Computed values

SiO2-STF at T = 310 K and P = 0.7 bar, 20% Xe/Kr feed, P_des = 0.02 bar; VASP (rev-vdW-DF2); working capacity 0.499 mmol/g; share released 69.3 %
CAN-type AlPO4 at 293 K and 1.8 bar, 10% CF4 in N2, emptied to 0.02 bar; VASP (PBE-D3); working capacity 0.215 mmol/g